DFT results

- clean W(110), reaction C4H11Si* → C4H9* + H2Si* at a full inhibitor layer of butylsilane (bound by SiH3(nBu) → SiC4H11* + ½ H2; 4.7 per nm²), surface cell area 1.48 nm²: RPBE//r2SCAN+rVV10 (remark: r2SCAN+rVV10 missed its lab check on layers' densities and losses; a higher saddle may lie on the way) E_a 2.53 eV
- amorphous HfO2 with 6.7×10¹⁴ OH/cm², reaction [C3H3N2]H* + Hf(NMe2)4 → [C3H3N2]Hf(NMe2)3* + HNMe2 (Hf(NMe2)4 = tetrakis(dimethylamido)hafnium) at a full inhibitor layer of imidazole (bound by imidazole + OH* → C3H3N2* + H2O; 3.3 per nm²), surface cell area 1.19 nm²: HSE06-D3(BJ)//r2SCAN+rVV10 (remark: not checked against measurements; one patch of a glass that a learned potential made) E_TS − E(separated reactants) -0.96 eV, ΔE_r for forming the adsorbed products from the non-interacting reactants -1.76 eV, overall reaction energy, separated reactants to separated products -1.23 eV
- amorphous SiO2 with 4.1×10¹⁴ OH/cm², reaction [C8H17O3P]H* + HfCl4 → [C8H17O3P]HfCl3* + HCl at a full inhibitor layer of octylphosphonic acid (bound by OctPO3H2 + OH* → PC8H18O3* + H2O; 4.1 per nm²), 1.45 nm² supercell, gas pressure 10 Pa: transition-state theory on HSE06-D3(BJ)//r2SCAN+rVV10 (remark: not checked against measurements; a chelated product may be lower; a higher saddle may lie on the way; from a constrained structure, not a true saddle; one patch of a glass that a learned potential made; the separated products may be too high; the slab has a lower form; the top may be a constrained point on the way into the layer; with estimated vibrations) log10 of the net rate per site in s⁻¹ at 150 °C, for this reaction in the absence of competing ones -1.7, log10 of the net rate per site in s⁻¹ at 250 °C, for this reaction in the absence of competing ones -1.5, log10 of the net rate per site in s⁻¹ at 350 °C, for this reaction in the absence of competing ones -1.3
- wurtzite CoO(0001) with 5.7 bridging OH per nm² (a model of cobalt's native oxide), reaction Ru(tmm)(CO)3 → Ru(tmm)(CO)2* + CO (Ru(tmm)(CO)3 = tricarbonyl(trimethylenemethane)ruthenium) at a full inhibitor layer of (dimethylamino)trimethylsilane (bound by SiMe3(NMe2) + H* → SiC3H9* + C2H7N; 2.8 per nm²), 1.40 nm² cell: HSE06-D3(BJ)//r2SCAN+rVV10 (remark: not checked against measurements; from a constrained structure, not a true saddle) E_TS − E(separated reactants) 4.12 eV, activation barrier from the adsorbed state 4.53 eV, inhibitor-induced shift in transition-state energy (inhibited minus uninhibited surface, each at its best site) 2.93 eV
- TiN(111), with a full layer of O in the places of the next N, and H on one O in three, reaction O-H* + HfCl4 → O-HfCl3* + HCl at a full inhibitor layer of 3-hexyne (bound by hexyne + H* → C6H11*; 3.1 per nm²), less one molecule per cell,, 1.62 nm² cell: rev-vdW-DF2//r2SCAN+rVV10 (remark: not checked against measurements; the top may be a constrained point on the way into the layer) E_TS − E(separated reactants) 0.25 eV, activation barrier from the adsorbed state 0.70 eV, inhibitor-induced shift in transition-state energy (inhibited minus uninhibited surface, each at its best site) 1.13 eV
- clean Cu(111), reaction HfCl4 → HfCl3* + Cl* at a full inhibitor layer of hexafluoroacetylacetone (enol) (bound by Hhfac → C5HO2F6* + ½ H2; 2.7 per nm²), 1.48 nm² supercell, gas pressure 10 Pa: transition-state theory on rev-vdW-DF2//r2SCAN+rVV10 (remark: not checked against measurements; from a constrained structure, not a true saddle; the inhibitors move aside, over an unknown barrier; the top may be a constrained point on the way into the layer; with estimated vibrations) log10 of the net rate per site in s⁻¹ at 150 °C, for this reaction in the absence of competing ones -8.9, log10 of the net rate per site in s⁻¹ at 250 °C, for this reaction in the absence of competing ones -7.1, log10 of the net rate per site in s⁻¹ at 350 °C, for this reaction in the absence of competing ones -5.8
- clean Ru(0001), tricarbonyl(trimethylenemethane)ruthenium adsorbed on a full inhibitor layer of (dimethylamino)dimethyl(3,3,3-trifluoropropyl)silane (bound by SiMe2(C2H4CF3)(NMe2) → SiC7H15NF3* + ½ H2; 1.9 per nm²), less one molecule per cell,, 1.57 nm² supercell, gas pressure 10 Pa: transition-state theory on r2SCAN+rVV10 (remark: not checked against measurements; with estimated vibrations) log10 of the equilibrium site occupancy (fraction of sites) by the intact molecule at 250 °C, neglecting reactions -1.5
- amorphous Si3N4 with 4.3×10¹⁴ cm⁻² NH2 and 4.3×10¹⁴ cm⁻² NH, reaction C8H18O3P* + H* → C8H18 + HO3P* at a full inhibitor layer of octylphosphonic acid (bound by OctPO3H2 + NH2* → PC8H18O3* + NH3; 4.3 per nm²), surface cell area 1.16 nm²: HSE06-D3(BJ)//r2SCAN+rVV10 (remark: r2SCAN+rVV10 missed its lab check on layers' densities and losses; its edge-sharing tetrahedra may be unusually reactive; one patch of a glass that a learned potential made; other bonds change too; the slab has a lower form) reaction energy before product desorption 2.79 eV, reaction energy including product desorption 3.36 eV, desorption energy of the gaseous by-product 0.57 eV
- amorphous Si2N2O (1.7 NH2/nm², 3.4 OH/nm², 3.4 NH/nm²), tricarbonyl(2,3-dimethylbutadiene)ruthenium adsorbed, 1.18 nm² supercell, gas pressure 10 Pa: transition-state theory on rev-vdW-DF2//r2SCAN+rVV10 (remark: not checked against measurements; one patch of a glass that a learned potential made; the slab has a lower form) log10 of the equilibrium site occupancy (fraction of sites) by the intact molecule at 250 °C, neglecting reactions -8.9
- Si0.5Ge0.5(100)-(2×1) slab with one Cl adsorbed on each atom of the surface dimers, SiH3Cl adsorbed, 1.22 nm² supercell, gas pressure 10 Pa: transition-state theory on ωB97M-V//r2SCAN+rVV10 (remark: not checked against measurements; one random arrangement of the alloy) log10 of the equilibrium site occupancy (fraction of sites) by the intact molecule at 250 °C, neglecting reactions -9.1
- Mo(110) with a (2×1) array of threefold-coordinated O adatoms at a coverage of 0.5 ML, reaction Ru(EtCp)2 → Ru(EtCp)* + EtCp* (Ru(EtCp)2 = bis(ethylcyclopentadienyl)ruthenium), 1.12 nm² supercell, gas pressure 10 Pa: transition-state theory on r2SCAN+rVV10 (remark: this method missed its lab check on sticking probabilities; a higher saddle may lie on the way; crowded by its periodic images; with estimated vibrations) log10(ν / s⁻¹) of the reaction out of the adsorbed state at 250 °C 12.6
- amorphous Ta2O5 with 4.7×10¹⁴ OH/cm², tricarbonyl(trimethylenemethane)ruthenium adsorbed on a full inhibitor layer of butylphosphonic acid (bound by BuPO3H2 + OH* → PC4H10O3* + H2O; 4.7 per nm²), less one molecule per cell,, surface cell area 1.27 nm²: ωB97M-V//r2SCAN+rVV10 (remark: not checked against measurements; one patch of a glass that a learned potential made; the reference layer relaxed to a lower form; the slab has a lower form) non-dissociative adsorption energy (negative if bound) -0.74 eV
- clean Pt(111), reaction [C5H4N]* + Ru(tmm)(CO)3 → [C5H4N]Ru(tmm)(CO)2* + CO (Ru(tmm)(CO)3 = tricarbonyl(trimethylenemethane)ruthenium) at a full inhibitor layer of pyridine (bound by pyridine → C5H4N* + ½ H2; 4.2 per nm²), 1.67 nm² supercell, gas pressure 10 Pa: transition-state theory on optB88-vdW//r2SCAN+rVV10 (remark: not checked against measurements; a structure isn't fully relaxed; from a constrained structure, not a true saddle; other bonds change too; the top may be a constrained point on the way into the layer; with estimated vibrations) log10(k/s⁻¹) from the adsorbed state at 250 °C -17.1
- Ru(0001) surface covered by disordered RuO2 with 3.8 OH/nm² (Ru native-oxide model), reaction RuCpEt(CO)2 → C9H9O2Ru* + H* (by C-H scission; RuCpEt(CO)2 = dicarbonyl(cyclopentadienyl)(ethyl)ruthenium), surface cell area 1.57 nm²: r2SCAN+rVV10 (remark: one patch of a glass that a learned potential made) transition-state Bader charge of the reacting Ru atom 1.03 e, transition-state Bader charge of the reacting O atom -0.89 e, transition-state Bader charge of the reacting C atom -0.13 e, transition-state Bader charge of the reacting H atom 0.35 e